r2SCAN+rVV10 gives a surface W atom (bonded to 10 W, and to O and C of the adsorbate; level with the adsorbate-free surface's top heavy atom; one of 2 alike) beside reacted COS (split into CO (on W) and S (on W)) on bare W(110) (coverage 0.88 per nm²) (remark: other products may be lower) a shortest W-W bond distance of 2.68 Å, a maximum bond distance r_max(W–W) of 3.20 Å, a substrate–adsorbate bond distance d(W–O) of 2.28 Å and a substrate–adsorbate bond distance d(W–C) of 2.29 Å.